Relaxed structures from a DFT study of Be on Si's site at the perfect screw dislocation in Si (Fd-3m)

They can include metastable forms and reference structures, such as a clean host or a free molecule. Learned potentials proposed many of the starting structures, and made any amorphous part.

The defect in the dipole's cell (BeSi575), relaxed in r2SCAN:
576
Lattice="20.3435 -18.8596 1.9249 19.8426 18.8596 -1.9245 0 0 15.3992" pbc="T T T"
Si 28.893 9.805 -0.953
Si 13.277 8.988 -0.707
Si 26.662 9.056 -0.735
Si 13.276 6.627 -0.635
Si 15.499 9.785 -0.562
Si 24.412 13.005 -0.573
Si 17.764 5.88 -0.463
Si 24.447 5.916 -0.532
Si 19.985 6.684 -0.451
Si 19.974 9.041 -0.495
Si 22.197 9.842 -0.535
Si 15.494 12.146 -0.533
Si 22.188 12.201 -0.485
Si 17.716 12.941 -0.451
Si 17.794 3.525 -0.321
Si 17.694 15.297 -0.32
Si 19.908 16.106 -0.294
Si 13.571 -0.45 0.049
Si 15.735 0.368 -0.028
Si 39.055 0.388 0.007
Si 19.847 18.458 -0.046
Si 5.595 0.44 0.082
Si 28.812 0.513 0.339
Si 24.649 -3.504 0.392
Si 13.502 -2.811 0.361
Si 5.486 2.785 0.359
Si 34.523 3.47 0.395
Si 26.87 -2.696 0.531
Si 32.309 2.642 0.528
Si 11.318 -3.703 0.645
Si 7.718 3.51 0.609
Si 11.306 -6.024 0.721
Si 7.71 5.885 0.702
Si 29.143 -6.663 0.83
Si 30.019 6.663 0.852
Si 30.024 9.023 0.926
Si 9.055 -6.693 1.046
Si 9.924 6.656 1.047
Si 9.924 9.021 0.965
Si 31.358 -5.893 1.177
Si 27.767 5.997 1.178
Si 12.16 9.764 1.186
Si 25.551 9.839 1.239
Si 31.347 -3.522 1.263
Si 12.205 2.683 1.349
Si 27.758 3.679 1.254
Si 14.407 5.857 1.339
Si 25.546 12.206 1.301
Si 6.762 -2.667 1.381
Si 16.632 6.652 1.435
Si 23.33 6.701 1.404
Si 16.622 9.011 1.382
Si 23.321 9.059 1.372
Si 18.845 9.81 1.428
Si 14.376 12.918 1.387
Si 4.543 -3.491 1.501
Si 33.576 -2.793 1.525
Si 25.574 2.789 1.533
Si 14.424 3.495 1.49
Si 21.109 5.902 1.481
Si 18.833 12.167 1.47
Si 21.054 12.968 1.463
Si 10.286 -0.55 1.605
Si 18.919 2.738 1.637
Si 21.133 3.545 1.614
Si 21.024 15.322 1.604
Si 33.479 -0.447 1.817
Si 25.505 0.43 1.842
Si 23.339 -0.382 1.918
Si 2.196 0.415 1.907
Si 12.405 0.357 1.883
Si 18.992 0.387 1.902
Si 35.701 0.36 1.915
Si 16.784 -0.427 1.953
Si 6.675 -0.341 2.03
Si 19.159 -16.12 2.182
Si 21.37 -15.305 2.203
Si 21.279 -3.539 2.207
Si 16.83 -2.782 2.186
Si 21.349 -12.95 2.334
Si 19.088 -6.699 2.339
Si 21.306 -5.893 2.348
Si 14.619 -3.587 2.291
Si 23.49 -2.724 2.252
Si 35.659 2.704 2.27
Si 4.361 3.574 2.286
Si 16.884 -12.219 2.376
Si 23.567 -12.147 2.409
Si 16.876 -9.861 2.427
Si 23.566 -9.789 2.44
Si 19.097 -9.056 2.383
Si 14.631 -5.944 2.422
Si 14.662 -13.026 2.471
Si 25.79 -6.626 2.51
Si 10.154 -2.775 2.513
Si 12.415 -9.093 2.626
Si 25.785 -8.981 2.576
Si 12.416 -6.744 2.633
Si 28.04 -3.491 2.574
Si 31.156 3.48 2.564
Si 28.026 -5.858 2.696
Si 8.813 2.868 2.655
Si 31.155 5.844 2.705
Si 28.794 0.567 2.836
Si 8.71 0.562 2.932
Si 28.895 9.823 2.905
Si 7.935 -5.873 3.037
Si 11.059 5.854 3.04
Si 32.507 -6.747 3.097
Si 28.908 2.871 3.101
Si 26.664 9.069 3.148
Si 7.946 -3.502 3.156
Si 30.249 -2.767 3.211
Si 11.061 3.486 3.183
Si 13.283 6.64 3.229
Si 26.665 6.713 3.162
Si 13.276 9.003 3.162
Si 24.443 5.927 3.33
Si 15.503 9.786 3.294
Si 22.195 9.835 3.312
Si 15.493 12.143 3.326
Si 24.411 12.99 3.267
Si 34.707 -3.586 3.442
Si 17.758 5.874 3.384
Si 19.981 6.677 3.395
Si 19.971 9.034 3.352
Si 22.186 12.193 3.362
Si 17.713 12.944 3.405
Si 36.92 -2.783 3.549
Si 3.393 -2.722 3.484
Si 15.565 2.706 3.473
Si 17.784 3.516 3.525
Si 24.46 3.572 3.456
Si 17.687 15.301 3.542
Si 22.249 2.767 3.563
Si 19.9 16.108 3.564
Si 26.763 -0.339 3.723
Si 3.239 -0.38 3.823
Si 36.877 -0.429 3.787
Si 15.608 0.361 3.83
Si 22.289 0.416 3.829
Si 39.083 0.385 3.837
Si 19.829 18.458 3.834
Si 13.383 -0.455 3.931
Si 20.1 -0.401 3.857
Si 5.405 0.434 3.901
Si 32.501 0.354 3.862
Si 22.495 -16.094 4.102
Si 18.032 -15.344 4.141
Si 17.95 -3.567 4.125
Si 20.16 -2.753 4.102
Si 30.382 -0.55 4.137
Si 24.635 -3.488 4.237
Si 13.489 -2.801 4.21
Si 5.472 2.794 4.212
Si 18.009 -12.988 4.28
Si 24.688 -12.932 4.336
Si 20.228 -12.179 4.269
Si 20.221 -9.822 4.309
Si 22.443 -9.017 4.35
Si 15.755 -6.726 4.335
Si 22.437 -6.658 4.297
Si 17.972 -5.923 4.257
Si 34.521 3.485 4.255
Si 13.541 -12.244 4.44
Si 15.757 -9.083 4.368
Si 24.659 -5.85 4.391
Si 26.853 -2.666 4.354
Si 32.301 2.677 4.398
Si 26.91 -12.149 4.506
Si 13.54 -9.89 4.506
Si 26.909 -9.794 4.517
Si 11.258 -3.527 4.46
Si 7.658 3.685 4.495
Si 11.266 -5.903 4.558
Si 7.669 6.005 4.568
Si 29.144 -6.682 4.685
Si 30.022 6.646 4.696
Si 29.138 -9.04 4.761
Si 9.927 9.031 4.817
Si 30.022 9.009 4.771
Si 9.051 -6.672 4.905
Si 9.921 6.671 4.893
Si 31.397 -6.02 5.005
Si 27.805 5.883 5.042
Si 31.407 -3.701 5.077
Si 27.815 3.512 5.139
Si 12.155 9.785 5.063
Si 25.537 9.861 5.097
Si 6.772 -2.7 5.201
Si 12.215 2.652 5.228
Si 14.409 5.84 5.193
Si 16.626 9.005 5.234
Si 23.315 9.063 5.226
Si 25.533 12.218 5.159
Si 14.376 12.921 5.247
Si 4.55 -3.509 5.339
Si 14.434 3.475 5.348
Si 21.101 5.906 5.332
Si 16.633 6.645 5.288
Si 23.321 6.706 5.26
Si 18.85 9.807 5.278
Si 18.841 12.165 5.319
Si 21.063 12.971 5.311
Si 33.591 -2.811 5.374
Si 25.584 2.783 5.384
Si 21.037 15.328 5.45
Si 8.689 0.532 5.455
Si 18.912 2.739 5.485
Si 21.125 3.551 5.466
Si 33.659 -0.454 5.699
Si 6.571 -0.374 5.734
Si 18.972 0.387 5.733
Si 25.678 0.437 5.663
Si 16.781 -0.43 5.759
Si 23.456 -0.374 5.758
Si 2.194 0.413 5.808
Si 35.826 0.359 5.771
Si 12.301 0.325 5.879
Si 19.166 -16.125 6.028
Si 21.377 -15.315 6.049
Si 16.824 -2.782 6.027
Si 14.614 -3.592 6.136
Si 21.284 -3.531 6.059
Si 23.498 -2.717 6.107
Si 35.675 2.699 6.112
Si 4.357 3.573 6.142
Si 21.354 -12.959 6.182
Si 16.884 -12.213 6.229
Si 19.099 -9.05 6.235
Si 19.091 -6.694 6.192
Si 21.31 -5.887 6.199
Si 14.663 -13.017 6.33
Si 23.572 -12.155 6.258
Si 16.878 -9.855 6.279
Si 23.564 -9.799 6.289
Si 14.631 -5.948 6.263
Si 12.409 -9.092 6.449
Si 25.79 -9.015 6.419
Si 12.409 -6.734 6.435
Si 25.782 -6.654 6.353
Si 28.001 -3.5 6.395
Si 8.822 2.757 6.363
Si 31.129 3.468 6.442
Si 28.005 -5.866 6.537
Si 10.163 -2.884 6.506
Si 30.365 -0.591 6.644
Si 31.139 5.838 6.562
Si 10.267 -0.578 6.782
Si 28.894 9.806 6.751
Si 7.918 -5.868 6.898
Si 30.252 -2.897 6.918
Si 11.042 5.852 6.883
Si 32.496 -6.718 6.997
Si 7.915 -3.501 7.036
Si 11.03 3.482 7.005
Si 26.667 6.704 6.977
Si 13.28 8.982 7.008
Si 26.663 9.058 6.979
Si 28.921 2.737 7.073
Si 13.278 6.622 7.074
Si 15.503 9.78 7.144
Si 24.413 13.005 7.129
Si 17.765 5.88 7.238
Si 24.445 5.92 7.174
Si 19.974 9.04 7.206
Si 22.198 9.842 7.166
Si 15.499 12.139 7.176
Si 22.188 12.201 7.216
Si 34.695 -3.585 7.307
Si 3.414 -2.723 7.326
Si 15.583 2.711 7.334
Si 24.463 3.567 7.307
Si 19.985 6.683 7.251
Si 17.719 12.938 7.252
Si 36.908 -2.78 7.412
Si 22.248 2.764 7.407
Si 17.795 3.525 7.381
Si 17.696 15.293 7.385
Si 19.909 16.106 7.408
Si 32.393 0.304 7.576
Si 22.296 0.411 7.642
Si 3.371 -0.378 7.681
Si 20.087 -0.401 7.688
Si 26.663 -0.379 7.696
Si 36.861 -0.431 7.692
Si 15.736 0.367 7.674
Si 39.053 0.384 7.712
Si 19.847 18.458 7.657
Si 13.571 -0.45 7.75
Si 5.596 0.44 7.782
Si 20.154 -2.752 7.95
Si 22.488 -16.093 7.964
Si 18.041 -15.341 7.986
Si 17.942 -3.562 7.973
Si 28.786 0.506 7.969
Si 18.014 -12.987 8.127
Si 20.231 -12.18 8.114
Si 22.433 -6.666 8.146
Si 17.965 -5.92 8.107
Si 24.631 -3.509 8.085
Si 13.503 -2.811 8.062
Si 5.487 2.786 8.059
Si 34.524 3.463 8.094
Si 24.689 -12.93 8.195
Si 20.221 -9.825 8.157
Si 15.752 -9.083 8.218
Si 22.441 -9.022 8.198
Si 15.746 -6.724 8.186
Si 24.653 -5.866 8.236
Si 26.846 -2.705 8.227
Si 32.309 2.631 8.222
Si 13.526 -12.236 8.293
Si 11.318 -3.703 8.346
Si 7.718 3.513 8.309
Si 26.904 -12.128 8.403
Si 13.525 -9.87 8.353
Si 26.906 -9.777 8.394
Si 11.307 -6.024 8.422
Si 7.71 5.889 8.403
Si 29.138 -6.663 8.53
Si 29.14 -9.03 8.613
Si 30.024 6.653 8.555
Si 30.026 9.017 8.629
Si 9.056 -6.692 8.748
Si 9.925 6.66 8.747
Si 9.924 9.028 8.666
Si 31.349 -5.887 8.872
Si 27.784 5.964 8.89
Si 12.154 9.783 8.889
Si 25.551 9.841 8.946
Si 31.322 -3.507 8.983
Si 12.205 2.683 9.049
Si 27.786 3.631 8.97
Si 14.409 5.853 9.044
Si 25.546 12.207 9.004
Si 6.762 -2.667 9.081
Si 16.633 6.651 9.138
Si 23.33 6.702 9.11
Si 16.625 9.009 9.086
Si 23.321 9.06 9.075
Si 18.847 9.809 9.13
Si 14.375 12.928 9.086
Si 4.543 -3.49 9.202
Si 33.561 -2.789 9.228
Si 25.583 2.781 9.236
Si 14.425 3.492 9.193
Si 21.109 5.902 9.183
Si 18.836 12.165 9.172
Si 21.056 12.968 9.164
Si 10.286 -0.55 9.305
Si 18.921 2.737 9.339
Si 21.134 3.545 9.319
Si 21.026 15.322 9.304
Si 23.356 -0.385 9.621
Si 33.438 -0.447 9.557
Si 2.195 0.416 9.608
Si 12.404 0.356 9.584
Si 18.992 0.386 9.607
Si 25.53 0.427 9.551
Si 35.671 0.354 9.616
Si 16.784 -0.428 9.656
Si 6.675 -0.34 9.73
Si 19.155 -16.124 9.884
Si 21.367 -15.308 9.903
Si 21.278 -3.54 9.907
Si 16.831 -2.783 9.887
Si 21.346 -12.953 10.034
Si 19.087 -6.7 10.039
Si 21.305 -5.894 10.048
Si 14.619 -3.589 9.992
Si 23.49 -2.728 9.954
Si 35.65 2.698 9.974
Si 4.362 3.576 9.986
Si 16.881 -12.223 10.075
Si 23.564 -12.15 10.109
Si 16.875 -9.864 10.126
Si 23.562 -9.793 10.14
Si 19.096 -9.058 10.082
Si 14.631 -5.946 10.123
Si 14.659 -13.033 10.168
Si 25.78 -6.633 10.208
Si 10.154 -2.775 10.214
Si 12.415 -9.097 10.327
Si 25.78 -8.987 10.275
Si 12.417 -6.746 10.333
Si 28.016 -3.502 10.251
Si 31.164 3.45 10.267
Si 28.009 -5.866 10.392
Si 8.814 2.87 10.354
Si 31.161 5.823 10.408
Si 28.93 0.401 10.47
Si 8.71 0.563 10.631
Si 28.896 9.818 10.606
Si 7.935 -5.872 10.739
Si 11.059 5.857 10.74
Si 32.497 -6.717 10.8
Si 30.164 -2.638 10.831
Si 28.951 2.739 10.797
Si 26.668 9.057 10.848
Si 7.946 -3.502 10.857
Si 11.061 3.488 10.882
Si 13.282 6.646 10.927
Si 26.674 6.696 10.863
Si 13.274 9.012 10.858
Si 24.447 5.921 11.031
Si 15.502 9.791 10.993
Si 22.194 9.836 11.013
Si 15.491 12.15 11.022
Si 24.41 12.995 10.967
Si 34.7 -3.574 11.141
Si 17.759 5.872 11.085
Si 19.98 6.677 11.096
Si 19.971 9.034 11.053
Si 22.187 12.194 11.063
Si 17.713 12.947 11.104
Si 36.916 -2.779 11.248
Si 3.393 -2.72 11.184
Si 15.566 2.703 11.174
Si 17.783 3.515 11.225
Si 24.47 3.566 11.159
Si 17.687 15.303 11.236
Si 22.257 2.763 11.264
Si 19.901 16.11 11.262
Si 26.829 -0.359 11.405
Si 3.24 -0.379 11.522
Si 36.863 -0.425 11.485
Si 15.607 0.359 11.531
Si 22.307 0.413 11.533
Si 39.073 0.385 11.535
Si 19.828 18.46 11.529
Si 13.381 -0.457 11.631
Si 20.112 -0.402 11.559
Si 32.327 0.305 11.571
Si 5.406 0.436 11.601
Si 22.495 -16.093 11.802
Si 18.025 -15.349 11.841
Si 17.952 -3.568 11.827
Si 20.164 -2.754 11.804
Si 24.637 -3.495 11.938
Si 13.489 -2.803 11.91
Si 5.473 2.796 11.911
Si 18.006 -12.991 11.98
Si 24.689 -12.928 12.036
Si 20.225 -12.182 11.968
Si 20.219 -9.824 12.009
Si 15.755 -6.728 12.035
Si 22.435 -6.661 11.998
Si 17.972 -5.924 11.958
Be 30.378 -0.56 11.959
Si 34.51 3.481 11.957
Si 13.542 -12.253 12.14
Si 15.757 -9.087 12.068
Si 22.44 -9.019 12.05
Si 24.656 -5.855 12.092
Si 26.854 -2.679 12.053
Si 32.307 2.643 12.116
Si 26.912 -12.143 12.206
Si 13.54 -9.896 12.206
Si 26.912 -9.785 12.217
Si 11.258 -3.529 12.16
Si 7.659 3.688 12.194
Si 11.266 -5.906 12.258
Si 7.671 6.009 12.268
Si 29.142 -6.661 12.379
Si 30.027 6.633 12.394
Si 29.141 -9.026 12.46
Si 9.928 9.039 12.514
Si 30.023 9.001 12.47
Si 9.052 -6.675 12.605
Si 9.922 6.677 12.592
Si 31.376 -5.931 12.681
Si 31.368 -3.572 12.743
Si 27.819 5.843 12.73
Si 12.149 9.811 12.746
Si 27.842 3.456 12.827
Si 25.536 9.862 12.789
Si 6.772 -2.699 12.9
Si 12.215 2.652 12.926
Si 14.409 5.841 12.889
Si 16.625 9.007 12.932
Si 23.316 9.061 12.924
Si 25.532 12.218 12.855
Si 14.369 12.937 12.936
Si 4.55 -3.506 13.039
Si 14.433 3.475 13.045
Si 21.101 5.905 13.031
Si 16.632 6.647 12.986
Si 23.321 6.703 12.957
Si 18.849 9.808 12.977
Si 18.84 12.167 13.017
Si 21.062 12.972 13.011
Si 33.578 -2.767 13.056
Si 25.599 2.768 13.081
Si 21.037 15.329 13.148
Si 8.69 0.534 13.154
Si 18.912 2.738 13.183
Si 21.125 3.549 13.162
Si 6.572 -0.373 13.433
Si 33.626 -0.403 13.384
Si 18.974 0.385 13.429
Si 25.73 0.424 13.352
Si 16.782 -0.432 13.458
Si 23.491 -0.378 13.455
Si 2.193 0.414 13.506
Si 35.804 0.369 13.463
Si 12.3 0.325 13.578
Si 19.164 -16.124 13.727
Si 21.376 -15.314 13.748
Si 16.824 -2.784 13.727
Si 14.614 -3.594 13.836
Si 21.291 -3.53 13.761
Si 23.509 -2.719 13.811
Si 35.679 2.708 13.813
Si 4.358 3.574 13.841
Si 21.354 -12.958 13.881
Si 16.883 -12.213 13.929
Si 19.099 -9.05 13.935
Si 19.092 -6.693 13.893
Si 21.312 -5.886 13.9
Si 14.664 -13.02 14.033
Si 23.573 -12.153 13.958
Si 16.879 -9.855 13.979
Si 23.566 -9.797 13.988
Si 14.63 -5.951 13.963
Si 12.408 -9.098 14.149
Si 25.792 -9.011 14.121
Si 12.408 -6.738 14.135
Si 25.788 -6.649 14.054
Si 28.022 -3.488 14.091
Si 8.822 2.758 14.062
Si 31.128 3.465 14.14
Si 28.01 -5.854 14.24
Si 10.162 -2.884 14.205
Si 30.346 -0.519 14.33
Si 31.142 5.836 14.265
Si 10.266 -0.577 14.481
Si 7.918 -5.868 14.596
Si 30.255 -2.823 14.637
Si 11.042 5.853 14.581
Si 32.484 -6.678 14.672
Si 7.915 -3.501 14.735
Si 11.03 3.483 14.703
Si 26.665 6.702 14.655
Si 28.923 2.733 14.799
Si 34.692 -3.563 14.987
Si 3.413 -2.722 15.025
Si 15.583 2.711 15.031
Si 24.463 3.56 14.996
Si 36.908 -2.773 15.103
Si 22.247 2.762 15.101
Si 32.371 0.317 15.287
Si 22.302 0.409 15.329
Si 3.37 -0.377 15.379
Si 20.091 -0.402 15.381
Si 26.689 -0.37 15.416
Si 36.862 -0.423 15.378
Si 20.155 -2.753 15.648
Si 22.489 -16.091 15.662
Si 18.043 -15.335 15.686
Si 17.943 -3.562 15.673
Si 18.017 -12.982 15.827
Si 20.234 -12.177 15.814
Si 22.438 -6.662 15.847
Si 17.965 -5.92 15.807
Si 24.69 -12.929 15.895
Si 20.224 -9.822 15.857
Si 15.752 -9.083 15.918
Si 22.444 -9.018 15.898
Si 15.746 -6.724 15.886
Si 24.66 -5.861 15.939
Si 13.527 -12.235 15.994
Si 26.905 -12.128 16.104
Si 13.526 -9.87 16.054
Si 26.908 -9.777 16.094
Si 29.142 -9.027 16.313
